Calculated properties

gas-phase ion-pair formation e⁻ + PtMe3(OH) → PtMe3⁺ + OH⁻ + e⁻ by ωB97M-V//ωB97X-D3(BJ) (remark: not checked against measurements) -> thermochemical threshold at 0 K 7.94 eV
isolated slab of 8 cation layers cleaved from bulk rutile TiO2 (P42/mnm) along the (100) plane, pristine surface by HSE06 on r²SCAN+rVV10 geometries (remark: not checked against measurements; the k-mesh can miss a band edge) -> IP (average of both sides) 8.59 eV, mean of the top- and bottom-surface EAs 4.98 eV, calculated bandgap (counting any surface states) 3.6 eV
gas-phase bond fission of ZnCl(OSiH3) yielding Zn(OSiH3) + Cl by CCSD(T)//ωB97X-D3(BJ) (remark: not checked against measurements) -> dissociation energy at 0 K 4.52 eV
reactant complex of the gas-phase ligand exchange RhCp(CO)2 + AlH3 → RhH(CO)2 + AlH2Cp, singlet state by ωB97X-D3(BJ) -> Rh–C separation for the bond that undergoes scission in the reaction 2.21 Å, MBO of the Rh–C bond that breaks in the reaction 1.85, Al–H separation for the bond that undergoes scission in the reaction 1.60 Å, MBO of the Al–H bond that breaks in the reaction 0.94, Rh–H separation for the bond created by the reaction 3.33 Å, MBO of the Rh–H bond that forms in the reaction 0.02
N substituting for O at a (011)-oriented head-to-tail 90° domain wall in ferroelectric orthorhombic HfO2 (Pca21), a twin that exchanges b and c, by the operation (a,c,b), charge -1, defect at (0.25, 0.75, 0.25) of the non-polar parent's cell, O site 3-fold in one domain and 4-fold in the other, one defect per 74 Å² of wall by HSE06 on r²SCAN+rVV10 geometries (remark: not checked against measurements; the periodic cell distorts the wall's potential step; the wall slides freely from some places; a deeper place may be missing; uncorrected for its images' field, which can attract the wall) -> binding energy between defect and domain wall, E_b > 0 for attraction 0.061 eV
wurtzite AlN containing 33.3 at.% lutetium relative to total cations, film orientation (0001), +1% biaxial strain, Al32Lu16N48 simulation cell, one quasi-random structure by PBEsol (remark: not checked against measurements) -> κ_⊥ (static, perpendicular to c, fixed strain) 9.97, κ_33 (static, fixed strain) 13.64
polar orthorhombic ZrO2 (space group 29) with cation-site Lu at 12.5% and compensating O vacancies on 3.12% of the O sublattice, fully relaxed (zero stress), one Zr28Lu4O62 SQS realization, single ferroelectric domain, Voigt axes 1 ∥ long lattice vector and 3 ∥ P counted from fluorite by PBEsol (remark: not checked against measurements) -> e31 0.26 C m⁻², e32 -1.17 C m⁻², e15 0.04 C m⁻², e24 1.02 C m⁻²
In in place of one W atom 4.4 Å below the W(110) surface by BEEF-vdW on rescaled rev-vdW-DF2 geometries (remark: the same calculation in rev-vdW-DF2 missed its lab check on pure metals) -> substitutional incorporation energy (In source: gaseous InH3 minus 3/2 H2, W sink: crystalline W) 0.04 eV
(111)-oriented CoSi2 with a bare surface ending in the atomic planes Si, Co, Si, surface Co atom (bonded to H and 7 Si; 0.5 Å below the adsorbate-free surface's top heavy atom) beside adsorbed atomic H, adsorbate coverage of 0.91 per nm² by r²SCAN+rVV10 -> bonded Co–H distance 1.59 Å, minimum Co–Si bond length 2.27 Å, largest bond length d(Co–Si) 2.37 Å
AuCu3-type MgPd3 by r²SCAN -> unit-cell edge length a 3.931 Å
cubic Ge (Fd-3m), [100] tensile test under a steady hydrostatic tensile preload of 2 GPa, otherwise free to deform, stress and strain zeroed after preloading by r²SCAN -> ε_trans along [010] at ε_axial = +1% -0.2 %, ε_trans along [010] at ε_axial = +2.5% -0.5 %, ε_trans along [010] at ε_axial = +5% -1.0 %, ε_trans along [010] at ε_axial = +7.5% -1.4 %, ε_trans along [010] at ε_axial = +10% -1.6 %, ε_trans along [010] at ε_axial = +12.5% -1.9 %
Ru(0001) (clean surface), reaction [C3H8N]* + HfCp(NMe2)3 → NMe2* + [C3H8N]Hf(C5H5)(NMe2)2* (HfCp(NMe2)3 = (cyclopentadienyl)tris(dimethylamido)hafnium) at a full inhibitor layer of trimethylamine (bound by NMe3 → C3H8N* + ½ H2; 3.2 per nm²), less one molecule per cell,, A = 1.57 nm² per cell by r²SCAN+rVV10 (remark: an unconfirmed saddle) -> smaller reactive Hf-N separation at the transition state 2.43 Å, larger reactive Hf-N separation at the transition state 2.54 Å, interatomic distance between the reacting nitrogen and ruthenium atoms at the transition state 2.88 Å
reaction Ta((CH3)3CN)(N(CH3)2)2* → Ta((CH3)3CN)(N(CH3)2)* + N(CH3)2* on Al-terminated Al3Ta(110) by r²SCAN+rVV10//rev-vdW-DF2 (remark: this method puts whole depositions too far uphill) -> ΔE_r (each adsorbed species calculated separately) -0.29 eV
gas-phase dissociative electron attachment e⁻ + InEt3 → InEt2 + C2H5⁻ by PBE0-D3(BJ)//ωB97X-D3(BJ) (remark: not checked against measurements) -> thermochemical threshold at 0 K 2.69 eV
Cu(111) (clean surface), HfCl4 adsorbed on a full inhibitor layer of 1-hexyne (bound by BuCCH → C6H9* + ½ H2; 6.1 per nm²), 10 Pa gas pressure, 1.48 nm² cell by transition-state theory on optB88-vdW//r²SCAN+rVV10 (remark: not checked against measurements; with estimated vibrations) -> log10(θ) at adsorption-desorption equilibrium for the intact molecule, 250 °C, reactions ignored -9.3
wurtzite AlN (P63mc), vacancy of N next to interstitial H, charge -1, spin 1/2, about C1 symmetry, nucleus: N with 4 Al at 1.87 to 1.90 Å, 1.9 Å from the atom with the most spin by r²SCAN on HSE06 geometries (remark: in a test radical the isotropic part was over 25% off the all-electron value) -> ¹⁴N Fermi contact hyperfine constant 27.9 MHz, axial part b of the ¹⁴N hyperfine interaction (A∥ = a_iso + 2b) 2.66 MHz